Simulation summary

- amorphous SiO2 with 4.1 OH/nm², reaction [C7H17NO2Si]H* + MoO2Cl2 → [C7H17NO2Si]MoO2Cl* + HCl at a full inhibitor layer of (3-aminopropyl)triethoxysilane (bound by APTES + H* → SiC7H18NO2* + C2H6O; 1.4 per nm²), less one molecule per cell,, supercell area 1.45 nm², p_gas = 10 Pa: transition-state theory on r2SCAN+rVV10 (remark: not checked against measurements; one patch of a glass that a learned potential made; the slab has a lower form; with estimated vibrations) log10[k_des(product) (s⁻¹)] at 400 °C 13.1, log10 γ (γ = reaction probability per collision) at 400 °C -5.0
- amorphous Si3N4 with 4.3 NH2 and 4.3 NH per nm², reaction N-H* + SiH3Me → N-SiH2Me* + H2 (SiH3Me = methylsilane), 1.16 nm² cell, gas at 10 Pa: transition-state theory on rev-vdW-DF2//r2SCAN+rVV10 (remark: not checked against measurements; its edge-sharing tetrahedra may be unusually reactive; one patch of a glass that a learned potential made; the slab has a lower form) log10[k_des(product) (s⁻¹)] at 250 °C 12.7
- amorphous TiO2 with 4.1 OH/nm², reaction O-H* + HfCl4 → O-HfCl3* + HCl at a full inhibitor layer of aniline (bound by aniline + OH* → C6H6N* + H2O; 2.7 per nm²), less one molecule per cell,, supercell area 1.46 nm², p_gas = 10 Pa: transition-state theory on r2SCAN+rVV10 (remark: not checked against measurements; one patch of a glass that a learned potential made; with estimated vibrations) log10[k_des(product) (s⁻¹)] at 250 °C 12.7, log10 γ (γ = reaction probability per collision) at 250 °C 0.0
- amorphous HfO2 with 6.7 OH/nm², reaction O-H* + HfCl4 → O-HfCl3* + HCl at a full inhibitor layer of trimethoxy(phenyl)silane (bound by SiPh(OMe)3 + H* → SiC8H11O2* + CH4O; 2.5 per nm²), less one molecule per cell,, supercell area 1.19 nm², p_gas = 10 Pa: transition-state theory on r2SCAN+rVV10 (remark: not checked against measurements; one patch of a glass that a learned potential made; the reference layer relaxed to a lower form; with estimated vibrations) log10[k_des(product) (s⁻¹)] at 250 °C 10.5, log10 γ (γ = reaction probability per collision) at 250 °C 0.0